First-principles data

formula & space group & case & functional & remark & result \\
\hline
TiMo3S2Se6 & Cm & - & HSE12s & - & D(E) averaged from about 0.4 eV below to about 0.4 eV above EF 0.186 states/eV per atom \\
CsCl-type LuCd & Pm-3m & (110) surface, 15.3 Å film & PBEsol & - & D(E) averaged from about 0.2 eV below to about 0.2 eV above EF 0.986 states/eV per atom \\
Mn3Co3Si2(11-20) surface & R3m & 3.9 Å film & HSE03 & doubtful: it includes the strain energy of another functional's geometry & surface energy 1.40 J/m^2 \\
rhombohedral barium bismuthate & - & substitutional Au on the Bi site (AuBi) (site 2 of 2), 1 in 6 & HSE06 & - & computed E_gap (HOMO-LUMO) 0.866 eV \\